Calculated properties

When trigonal ZrTiSn$_2$C$_4$ in P3m1 is calculated with PET-OMat-S (machine-learned potential), the elastic stiffness c44 is 27.70 GPa, the polycrystalline Poisson's ratio ν (Hill average) is 0.335, the polycrystalline P-wave velocity is 5.924 km/s, the S-wave velocity of the polycrystalline material is 2.952 km/s and the Debye temperature (elastic) is 393.2 K.
We ran PBEsol on rhombohedral YRhH$_6$ in R$\bar{3}$m and found that its mean atomic volume is 8 Å³/atom.
We ran HSE12s+SOC on Ta4WMoAg2 in Amm2 (at the lattice parameters of Ta4WMoRu2) and found that its computed electronic band gap is 0.0 eV.
When tetragonal BiSeO in I4/mmm (at a pressure of 6 GPa) is calculated with N12-SX, the computed electronic band gap is 1.1 eV.
When tetragonal ScNbGa in P4/nmm is calculated with HSE06, the compression modulus is 109 GPa.
We ran HSE06 on hexagonal LaCaNi$_4$In$_2$ in P$\bar{6}$m2 and found that its mean density of states in a window of roughly ±0.2 eV centred on E$_F$ is 0.514 states/eV per atom.
We ran PET-OMat-S+D3(BJ) (machine-learned potential) on rhombohedral Na$_2$LiAg$_3$C$_6$ in R32 and found that its compression modulus is 30 GPa.
When trigonal Ge$_2$P$_2$Te$_5$ in P$\bar{3}$m1 is calculated with rVV10, the compression modulus is 41 GPa.
We ran r2SCAN on Bi2WO6 in Aea2 (-1.5% uniaxial strain along [010]) (remark: doubtful: two programs disagree under PBEsol) and found that its computed electronic band gap is 2.5 eV.
We ran HSE06 on orthorhombic silver(III) oxide in Fdd2 (+3% strain applied along the [001] axis) and found that its computed smallest direct gap is 2.175 eV, its strain energy per atom is 1.334 meV atom⁻¹ and its uniaxial stress (+ tensile, − compressive) is 1.119 GPa.
When tetragonal TiPd$_2$Cu in I4/mmm (at the lattice parameters of HfPd$_2$Cu) is calculated with HSE06, the mean density of states in a window of roughly ±0.2 eV centred on E$_F$ is 0.427 states/eV per atom and the average electron speed at the Fermi level is 4.770 10⁵ m/s.
We ran MS2 on Ti4Ni3PtGe4 in P-43m (remark: doubtful: it includes the strain energy of another functional's geometry) and found that its formation energy referenced to the F$\bar{4}$3m phases of TiPtGe and TiNiGe is 20.49 meV atom⁻¹.
We ran PBEsol on orthorhombic PtSi$_2$ in Pnnm and found that its mean atomic volume is 16 Å³/atom.
When cubic MgZrIrIn in F$\bar{4}$3m (+3% strain along the [110] axis, no transverse cell relaxation) is calculated with PBEsol (remark: doubtful), the mean high-frequency relative permittivity is 21.12 and the mean long-wavelength refractive index is 4.595.
When Ag4In3SnSb4 in Pm is calculated with optB88-vdW (remark: doubtful: it includes the strain energy of another functional's geometry), the formation energy referenced to the Ima2 phases of AgInSb and AgSnSb is -0.767 meV atom⁻¹.
When monoclinic ScInN$_2$ in C2/m is calculated with PET-OMat-S (machine-learned potential) (remark: without LO-TO splitting), the highest optical phonon frequency at Γ is 564 cm^-1.